First-principles data

Task: estimate the LAK result for orthorhombic PdPtSiGe [#26] (remark: doubtful: it includes the strain energy of another functional's geometry).
Answer: excess enthalpy over a mechanical mixture of Pmc21 PdPtGe₂ and Pmc21 PdPtSi₂ 10.77 meV atom⁻¹